Sc3GaAlN5 (Imm2), (010) surface, 4.4 Å film by PBEsol -> E_surf 1.06 J/m^2
LaZrSbO6 (P312) by MACE-MPA-0 (machine-learned potential) -> softest optical mode frequency at q = 0 (negative if unstable) 92.95 1/cm